Calculated properties

According to r2SCAN, As in an interstitial position in ordered Hf0.8Ti0.2N (space group No. 166) has a volume change on inserting one As atom of 29.3 Å^3 and a net cell magnetic moment change ΔM for one added As atom of 0.00 μ_B.